We ran MACE-MPA-0 (machine-learned potential) on the (010) ScInN2 surface (space group Cm) (3.5 Å thick film) and found that its specific surface energy is 1.18 J/m2.
When the (100) surface of HfGeO4 (space group Cmmm) (16.5 Å film) is calculated with MACE-MPA-0+D3(BJ) (machine-learned potential), the specific surface energy is 1.06 J/m2.
When CdO (Fm-3m) is measured, the mean surface energy is 0.5 J/m² (rough surface enthalpy from heat of dissolution of powder, heat of solution calorimetry). When the (001) cadmium monoxide surface (space group P4_2/mnm) (5.4 Å thick film) is calculated with PBEsol, the specific surface energy is 1.00 J/m2.
We ran PET-OMAD-S (machine-learned potential) on the (100) Al4CuPt surface (space group I422) (6.1 Å thick film) and found that its specific surface energy is 1.48 J/m2.
We ran PBE+D3(BJ) on the (110) SnSiO4 surface (space group I4_1/amd) (9.3 Å thick film) (remark: doubtful: it includes the strain energy of another functional's geometry) and found that its specific surface energy is 1.33 J/m2.
We ran r2SCAN on the (110) lithium hydride surface (space group Fm-3m) (14.2 Å thick film) and found that its specific surface energy is 0.79 J/m2.
We ran SevenNet-l3i5 (machine-learned potential) on the (010) MgSi surface (space group P-1) (17.3 Å thick film) and found that its specific surface energy is 0.46 J/m2.
When the (010) VTaO5 surface (space group P2_1/m) (3.7 Å thick film) is calculated with PET-OMAD-S (machine-learned potential), the specific surface energy is 0.53 J/m2.
When the (100) surface of RuB2 (space group Pmmn) (7.1 Å film) is calculated with PW91 (remark: doubtful: it includes the strain energy of another functional's geometry), the specific surface energy is 2.57 J/m2.
When the (11-20) Ge3Si2C3 surface (space group P3m1) (4.9 Å thick film) is calculated with PBE, the specific surface energy is 0.92 J/m2.
When the (11-20) YAlO3 surface (space group P3m1) (6.6 Å thick film) is calculated with LDA, the specific surface energy is 0.46 J/m2.
When the (001) Mo2HfSi6 surface (space group C222) (6.5 Å thick film) is calculated with optB88-vdW (remark: doubtful: it includes the strain energy of another functional's geometry), the specific surface energy is 2.14 J/m2.
We ran optB88-vdW on the (10-10) hcp elemental ruthenium surface (7.0 Å thick film) and found that its specific surface energy is 3.17 J/m2.
We ran PBEsol on the (010) Sn8AuPd surface (space group C222) (17.4 Å thick film) and found that its specific surface energy is 0.46 J/m2.
When the (001) anatase-type tin(IV) oxide surface (20.8 Å thick film) is calculated with LAK (remark: doubtful: it includes the strain energy of another functional's geometry), the specific surface energy is 1.74 J/m2.
We ran PBEsol on the (11-20) AuAsTe2 surface (space group P3m1) (7.0 Å thick film) and found that its specific surface energy is 0.10 J/m2.
We ran PET-OMat-S (machine-learned potential) on the (001) face-centered cubic lanthanum metal surface (12.8 Å thick film) and found that its specific surface energy is 0.59 J/m2.
We ran PBEsol on the (010) surface of Mo2GeSi3 (space group Amm2) (4.6 Å film) and found that its specific surface energy is 2.21 J/m2.
We ran PET-MAD-S 1.6 (machine-learned potential) on the (10-10) wurtzite cadmium monosulfide surface (3.6 Å thick film) and found that its specific surface energy is 0.35 J/m2.
We ran PET-OMat-S (machine-learned potential) on the (001) NbHf2N3 surface (space group Immm) (9.5 Å thick film) and found that its specific surface energy is 2.26 J/m2.
When the (001) ramsdellite manganese(IV) oxide surface (space group Pnma) (9.2 Å thick film) is calculated with PBE (remark: not the ground state; doubtful: it includes the strain energy of another functional's geometry), the specific surface energy is 0.56 J/m2.
When the (100) surface of PtNiSi2 (space group Pmn21) (5.3 Å film) is calculated with PBE, the specific surface energy is 1.53 J/m2.
We ran PBEsol on the (110) B1 caesium chloride surface (14.6 Å thick film) and found that its specific surface energy is 0.20 J/m2.
When a (001) slab of vanadium(IV) oxide(R) (7.1 Å thick film) is calculated with PET-OMat-S (machine-learned potential), the specific surface energy is 1.52 J/m2.
We ran PBE on the (10-10) wurtzite indium mononitride surface (6.2 Å thick film) and found that its specific surface energy is 1.10 J/m2.
When the (110) surface of CuSe (space group F-43m) (7.6 Å film) is calculated with PET-MAD-S 1.6 (machine-learned potential), the specific surface energy is 0.55 J/m2.
We ran PBE+D4 on the (001) CdAs surface (space group Pbca) (8.2 Å thick film) (remark: doubtful: it includes the strain energy of another functional's geometry) and found that its specific surface energy is 0.56 J/m2.
When the (11-20) Al2PSb surface (space group R3m) (12.4 Å thick film) is calculated with PBE+D3 (remark: doubtful: it includes the strain energy of another functional's geometry), the specific surface energy is 0.70 J/m2.
When the (110) surface of GeSiO4 (space group C2221) (10.2 Å film) is calculated with SevenNet-l3i5 (machine-learned potential), the specific surface energy is 1.02 J/m2.
We ran r2SCAN+rVV10 on the (110) zinc-blende mercury(II) selenide surface (space group F-43m) (8.7 Å thick film) (remark: doubtful: it includes the strain energy of another functional's geometry) and found that its specific surface energy is 0.27 J/m2.
When the (100) sodium zinc antimonide surface (space group P4/nmm) (8.9 Å thick film) is calculated with PBE, the specific surface energy is 0.33 J/m2.
When the (100) NiZrGe2 surface (space group Pmn2_1) (5.9 Å thick film) is calculated with PBE, the specific surface energy is 1.23 J/m2.